{"compound": "Au₅Ca₄Mg", "space_group": "P4/mmm, No. 123", "method": "r2SCAN", "L* (CIELAB colour)": 82, "CIELAB a*": -2, "CIELAB yellow-blue coordinate b*": 3, "colour coordinate C* (CIELAB)": 4}
{"compound": "Ba₃Pt₃Zn", "space_group": "Cmcm, No. 63", "method": "r2SCAN", "L* (CIELAB colour)": 71, "CIELAB a*": -4, "CIELAB yellow-blue coordinate b*": 2, "colour coordinate C* (CIELAB)": 5}
{"compound": "BBa₂GaPd₆", "space_group": "R3̄m, No. 166", "method": "r2SCAN", "L* (CIELAB colour)": 77, "CIELAB a*": 0.00, "CIELAB yellow-blue coordinate b*": 3, "colour coordinate C* (CIELAB)": 3}
{"compound": "Ru₄SiTi₃", "space_group": "R3̄m, No. 166", "method": "r2SCAN", "L* (CIELAB colour)": 81, "CIELAB a*": 1, "CIELAB yellow-blue coordinate b*": 1, "colour coordinate C* (CIELAB)": 1}
{"compound": "AsNi₂Zn", "space_group": "P2₁/c, No. 14", "method": "r2SCAN", "L* (CIELAB colour)": 76, "CIELAB a*": 2, "CIELAB yellow-blue coordinate b*": 2, "colour coordinate C* (CIELAB)": 3}
{"compound": "NbScTi₂", "space_group": "P4/mmm, No. 123", "method": "r2SCAN", "L* (CIELAB colour)": 77, "CIELAB a*": -1, "CIELAB yellow-blue coordinate b*": 1, "colour coordinate C* (CIELAB)": 2}
{"compound": "La₃Pd₅Si", "space_group": "Imma, No. 74", "method": "r2SCAN", "L* (CIELAB colour)": 76, "CIELAB a*": -1, "CIELAB yellow-blue coordinate b*": 4, "colour coordinate C* (CIELAB)": 5}
{"compound": "Ir₂S₂Sc₇", "space_group": "Imm2, No. 44", "method": "r2SCAN", "L* (CIELAB colour)": 70, "CIELAB a*": 4, "CIELAB yellow-blue coordinate b*": 8, "colour coordinate C* (CIELAB)": 9}
{"compound": "Ag₄Ca₂InSn₃", "space_group": "P4̄m2, No. 115", "method": "r2SCAN", "L* (CIELAB colour)": 76, "CIELAB a*": 6, "CIELAB yellow-blue coordinate b*": 3, "colour coordinate C* (CIELAB)": 7}
{"compound": "AuHfZr", "space_group": "I4mm, No. 107", "method": "r2SCAN", "L* (CIELAB colour)": 78, "CIELAB a*": 1, "CIELAB yellow-blue coordinate b*": -1, "colour coordinate C* (CIELAB)": 2}
{"compound": "Ni3Cu", "space_group": "Pmmm", "method": "r2SCAN", "L* (CIELAB colour)": 84, "CIELAB a*": 2, "CIELAB yellow-blue coordinate b*": 1, "colour coordinate C* (CIELAB)": 3}
{"compound": "Al₃Pd₂Ti₃", "space_group": "Immm, No. 71", "method": "r2SCAN", "L* (CIELAB colour)": 79, "CIELAB a*": 0.00, "CIELAB yellow-blue coordinate b*": 5, "colour coordinate C* (CIELAB)": 5}
{"compound": "VMo2Cr", "space_group": "P4/mmm", "method": "r2SCAN", "L* (CIELAB colour)": 83, "CIELAB a*": -1, "CIELAB yellow-blue coordinate b*": 4, "colour coordinate C* (CIELAB)": 4}
{"compound": "B₂NdRh₃", "space_group": "P6/mmm, No. 191", "method": "r2SCAN", "L* (CIELAB colour)": 77, "CIELAB a*": 4, "CIELAB yellow-blue coordinate b*": 6, "colour coordinate C* (CIELAB)": 7}
{"compound": "MgAg2Zn9", "space_group": "P6/mmm", "method": "r2SCAN", "L* (CIELAB colour)": 91, "CIELAB a*": 0.00, "CIELAB yellow-blue coordinate b*": -3, "colour coordinate C* (CIELAB)": 3}
{"compound": "Mg₄PdRh₃", "space_group": "I4/mmm, No. 139", "method": "r2SCAN", "L* (CIELAB colour)": 81, "CIELAB a*": 0.00, "CIELAB yellow-blue coordinate b*": 5, "colour coordinate C* (CIELAB)": 5}
{"compound": "HoMn₁₂", "space_group": "I4̄m2, No. 119", "method": "r2SCAN", "L* (CIELAB colour)": 74, "CIELAB a*": 2, "CIELAB yellow-blue coordinate b*": 0.00, "colour coordinate C* (CIELAB)": 2}
{"compound": "BrC₂CaYb", "space_group": "P1̄, No. 2", "method": "r2SCAN", "L* (CIELAB colour)": 52, "CIELAB a*": 9, "CIELAB yellow-blue coordinate b*": 15, "colour coordinate C* (CIELAB)": 18}
{"compound": "SnYb", "space_group": "P4/mmm, No. 123", "method": "r2SCAN", "L* (CIELAB colour)": 77, "CIELAB a*": 0.00, "CIELAB yellow-blue coordinate b*": 0.00, "colour coordinate C* (CIELAB)": 1}
{"compound": "PdPtSe2", "space_group": "P-4m2", "method": "r2SCAN", "L* (CIELAB colour)": 72, "CIELAB a*": 2, "CIELAB yellow-blue coordinate b*": 1, "colour coordinate C* (CIELAB)": 2}
{"compound": "MgNi₂Pr₂", "space_group": "P4/mbm, No. 127", "method": "r2SCAN", "L* (CIELAB colour)": 83, "CIELAB a*": -1, "CIELAB yellow-blue coordinate b*": 1, "colour coordinate C* (CIELAB)": 1}
{"compound": "Ni3Ge2", "space_group": "Pnma", "method": "r2SCAN", "L* (CIELAB colour)": 77, "CIELAB a*": 2, "CIELAB yellow-blue coordinate b*": 10, "colour coordinate C* (CIELAB)": 10}
{"compound": "Mg₆Pd₂Rh", "space_group": "P3̄m1, No. 164", "method": "r2SCAN", "L* (CIELAB colour)": 82, "CIELAB a*": 1, "CIELAB yellow-blue coordinate b*": 2, "colour coordinate C* (CIELAB)": 2}
{"compound": "AuCu₆Ga₂", "space_group": "Immm, No. 71", "method": "r2SCAN", "L* (CIELAB colour)": 87, "CIELAB a*": 4, "CIELAB yellow-blue coordinate b*": 11, "colour coordinate C* (CIELAB)": 12}